Calculated properties

## CuGa₂SeS₃ (P1)
r²SCAN results
main component Vzz of the EFG tensor at Cu: 6.02 ×10²¹ V/m²
asymmetry parameter η of the Cu EFG tensor: 0.98
absolute value of the nuclear quadrupole coupling constant of copper: 32.0 MHz
highest-frequency Cu NQR line: 18.4 MHz
main component Vzz of the EFG tensor at Se: -11.0 ×10²¹ V/m²
asymmetry parameter η of the Se EFG tensor: 0.80

## yttrium rhodium telluride (Y₆RhTe₂) (P6̄2m)
r²SCAN+rVV10 results
main component Vzz of the EFG tensor at Rh: 11.6 ×10²¹ V/m²
asymmetry parameter η of the Rh EFG tensor: 0.00
main component Vzz of the EFG tensor at Te: -8.65 ×10²¹ V/m²
asymmetry parameter η of the Te EFG tensor: 0.00

## Y10Ge3Sb3 (P-62m)
r²SCAN results
main component Vzz of the EFG tensor at Ge: 6.45 ×10²¹ V/m²
asymmetry parameter η of the Ge EFG tensor: 0.15
absolute value of the nuclear quadrupole coupling constant of germanium: 30.6 MHz
highest-frequency Ge NQR line: 5.09 MHz
main component Vzz of the EFG tensor at Sb: 9.11 ×10²¹ V/m²
asymmetry parameter η of the Sb EFG tensor: 0.22

## Y-Co-Al-Sn compound Y₂Co₂AlSn₃ (Cm)
r²SCAN results
main component Vzz of the EFG tensor at Al: 2.95 ×10²¹ V/m²
asymmetry parameter η of the Al EFG tensor: 0.00
absolute value of the nuclear quadrupole coupling constant of aluminum: 10.4 MHz
highest-frequency Al NQR line: 3.13 MHz

## calcium yttrium selenide (CaY₂Se₄) (Imma)
r²SCAN+rVV10 results
main component Vzz of the EFG tensor at Ca: -1.25 ×10²¹ V/m²
asymmetry parameter η of the Ca EFG tensor: 0.07
absolute value of the nuclear quadrupole coupling constant of calcium: 1.23 MHz
highest-frequency Ca NQR line: 0.264 MHz

## NaLiCaCl4 (Imma)
r²SCAN+rVV10 results
main component Vzz of the EFG tensor at Na: 0.30 ×10²¹ V/m²
asymmetry parameter η of the Na EFG tensor: 0.91
absolute value of the nuclear quadrupole coupling constant of sodium: 0.760 MHz
highest-frequency Na NQR line: 0.429 MHz
main component Vzz of the EFG tensor at Li: -0.045 ×10²¹ V/m²
asymmetry parameter η of the Li EFG tensor: 0.74

## Ca-Pd-Au compound Ca₂PdAu (P4/mmm)
r²SCAN results
main component Vzz of the EFG tensor at Ca: 0.12 ×10²¹ V/m²
asymmetry parameter η of the Ca EFG tensor: 0.00
absolute value of the nuclear quadrupole coupling constant of calcium: 0.115 MHz
highest-frequency Ca NQR line: 0.025 MHz
main component Vzz of the EFG tensor at Pd: 0.68 ×10²¹ V/m²
asymmetry parameter η of the Pd EFG tensor: 0.00

## BaEr₄Si₅O₁₇ (P2₁/m)
r²SCAN results
main component Vzz of the EFG tensor at Ba: 9.81 ×10²¹ V/m²
asymmetry parameter η of the Ba EFG tensor: 0.35
absolute value of the nuclear quadrupole coupling constant of barium: 56.0 MHz
highest-frequency Ba NQR line: 28.6 MHz

## CdGa4As4S (R3m)
r²SCAN results
main component Vzz of the EFG tensor at Cd: -8.76 ×10²¹ V/m²
asymmetry parameter η of the Cd EFG tensor: 0.00
main component Vzz of the EFG tensor at S: 5.86 ×10²¹ V/m²
asymmetry parameter η of the S EFG tensor: 0.00
absolute value of the nuclear quadrupole coupling constant of sulfur: 9.84 MHz
highest-frequency S NQR line: 4.92 MHz

## Hf-Ru-Al compound HfRu₆Al₅ (Immm)
r²SCAN results
main component Vzz of the EFG tensor at Hf: -1.56 ×10²¹ V/m²
asymmetry parameter η of the Hf EFG tensor: 0.41
absolute value of the nuclear quadrupole coupling constant of hafnium: 127 MHz
highest-frequency Hf NQR line: 26.8 MHz

## Mn-Pt-Ga compound Mn₂Pt₉Ga (P4/mmm)
r²SCAN results
main component Vzz of the EFG tensor at Mn: -0.22 ×10²¹ V/m²
asymmetry parameter η of the Mn EFG tensor: 0.00
absolute value of the nuclear quadrupole coupling constant of manganese: 1.72 MHz
highest-frequency Mn NQR line: 0.515 MHz
main component Vzz of the EFG tensor at Ga: -0.25 ×10²¹ V/m²
asymmetry parameter η of the Ga EFG tensor: 0.00

## Ca-Cd-Pb compound Ca₅CdPb₃ (P6₃/mcm)
r²SCAN results
main component Vzz of the EFG tensor at Cd: -2.19 ×10²¹ V/m²
asymmetry parameter η of the Cd EFG tensor: 0.00
main component Vzz of the EFG tensor at Pb: -37.9 ×10²¹ V/m²
asymmetry parameter η of the Pb EFG tensor: 0.48

## Zr4Co3Zn (Pmm2)
r²SCAN results
main component Vzz of the EFG tensor at Zn: 6.36 ×10²¹ V/m²
asymmetry parameter η of the Zn EFG tensor: 0.20
absolute value of the nuclear quadrupole coupling constant of zinc: 18.8 MHz
highest-frequency Zn NQR line: 5.59 MHz

## Hf-In compound Hf₂In (I4/mmm)
r²SCAN results
main component Vzz of the EFG tensor at In: -12.6 ×10²¹ V/m²
asymmetry parameter η of the In EFG tensor: 0.00
absolute value of the nuclear quadrupole coupling constant of indium: 236 MHz
highest-frequency In NQR line: 39.3 MHz

## Cd5(BO3)3Cl (Cm)
r²SCAN results
main component Vzz of the EFG tensor at Cl: 4.62 ×10²¹ V/m²
asymmetry parameter η of the Cl EFG tensor: 0.52
absolute value of the nuclear quadrupole coupling constant of chlorine: 9.13 MHz
highest-frequency Cl NQR line: 4.76 MHz

## Ba₄AsSBr₂ (P2/m)
r²SCAN+rVV10 results
main component Vzz of the EFG tensor at As: 2.57 ×10²¹ V/m²
asymmetry parameter η of the As EFG tensor: 0.60
absolute value of the nuclear quadrupole coupling constant of arsenic: 19.3 MHz
highest-frequency As NQR line: 10.2 MHz
main component Vzz of the EFG tensor at S: -1.04 ×10²¹ V/m²
asymmetry parameter η of the S EFG tensor: 0.88